With DFT-HSE06, we obtain for substitutional In on an Hf site near the amorphous HfO2/amorphous InGaZn4O7 interface (at a depth of 0.6 Å in amorphous HfO2 from interface 2, 7-fold coordinated by O) (remark: one site in one model; this method missed its lab check) an isotropic part of the 17O hyperfine tensor at the atom with the largest spin, charge state 0 of -47.3 MHz.
With rev-vdW-DF2, we obtain for NH2 adsorbed on (211)-oriented rhodium after prior adsorption of 1.7 C₅H₅ groups per nm² (surface cell area 1.78 nm²) (remark: the search may have missed a lower arrangement of the layer) a q_Bader(ads) of -0.27 e, a change in surface work function after adsorption of -0.18 eV and an upper end of the adsorbate's harmonic vibrational spectrum of 3446 1/cm.
With DFT-HSE06, we obtain for interstitial N in c-In2O3 (charge +2, spin 1/2, about C1 symmetry, nucleus: N with 2 O at 1.34 Å and 1 In at 2.29 Å, part of the defect and with the most spin) an isotropic part of the nitrogen-14 hyperfine tensor of 41.3 MHz, a dipolar hyperfine coupling T of ¹⁴N (A∥ = A_iso + 2T) of 39.6 MHz, a ¹⁴N nuclear quadrupole coupling constant of 4.82 MHz, an EFG asymmetry parameter η of 0.31, a Voronoi atomic spin population ρ of 0.645 electrons and a local s-channel spin population (PAW-sphere projection) of 0.022 electrons.
With HSE06 on r2SCAN geometries, we obtain for an O atom (bonded to 1 In and 2 Ga; 3.30 Å from the defect) at interstitial H (charge +1; as a hydroxyl; nearest metals In at 2.5 Å, In at 2.7 Å, In at 2.7 Å, In at 2.8 Å and In at 2.9 Å) in amorphous indium-gallium oxide (2:1 In:Ga) (remark: such values missed their lab check; a learned potential made the glass) a C_Q(¹⁷O) of 5.61 MHz.